Computed values

lead sulphide (Cmcm), P = 4 GPa / HSE06 (remark: doubtful) / extinction coefficient k at 589 nm 0.381
C2 N2 Nb3 W1 (P3m1) / PBEsol (remark: doubtful: two programs disagree under PBEsol) / extinction coefficient k at 589 nm 2.080
Pb4SSe2Te (Cccm) / MN12-SX (remark: doubtful) / extinction coefficient k at 589 nm 0.521
Hg2 Se1 Te2 Zn1 (P3m1), P = 4 GPa / TASK (remark: doubtful) / extinction coefficient k at 589 nm 0.594
Cs2 Cu1 F6 Rh1 (Fm3̄m) / PBEsol (remark: doubtful: two programs disagree under PBEsol) / extinction coefficient k at 589 nm 1.101 / RI at 193 nm 1.720 / extinction coefficient k at 193 nm 0.819
As1 B3 In1 Sb3 (Amm2) / TM (remark: doubtful) / extinction coefficient k at 589 nm 0.483
B4 Nb1 Ti2 (Immm) / PBEsol (remark: doubtful: two programs disagree under PBEsol) / extinction coefficient k at 589 nm 2.917
Hf1 Pt1 S3 Se3 Zr1 (Cm) / HSE06+D3(BJ) (remark: doubtful) / extinction coefficient k at 589 nm 0.907
Al1 As3 Ga4 P2 (Imm2), +2.4% (010) biaxial strain, out-of-plane dimension fixed / r2SCAN (remark: doubtful) / extinction coefficient k at 589 nm 0.325
B4 Ta1 W2 (Immm), under +3.38% shear between [100] and [010] / r2SCAN (remark: doubtful: two programs disagree under PBEsol) / extinction coefficient k at 589 nm 4.529 / extinction coefficient k at 193 nm 2.256
Ag3 Cu1 S2 (I4₁/a), under biaxial strain of -0.8% in the (001) plane / PBEsol (remark: doubtful) / extinction coefficient k at 589 nm 1.453
Ba1 Bi2 S4 (Cmcm), cell parameters taken from SrBi₂S₄ / HSE06 (remark: doubtful) / extinction coefficient k at 589 nm 0.112
Mo1 O12 W3 (I4mm), under uniaxial strain of +2.4% in the [100] direction, other dimensions fixed / r2SCAN (remark: doubtful) / extinction coefficient k at 589 nm 0.517
epsilon-iron monosilicide / r2SCAN (remark: doubtful: two programs disagree under PBEsol) / extinction coefficient k at 589 nm 2.286
Hf2VIn (P4/mmm), +1% biaxial strain in the (001) plane / PBEsol (remark: doubtful: two programs disagree under PBEsol) / extinction coefficient k at 589 nm 2.499
InGa3PSb3 (Amm2), +1.5% biaxial strain in the (100) plane / TASK (remark: doubtful) / extinction coefficient k at 589 nm 0.835
Ta2VWC3 (Cm) / PBEsol (remark: doubtful: two programs disagree under PBEsol) / extinction coefficient k at 589 nm 3.093 / extinction coefficient k at 193 nm 2.285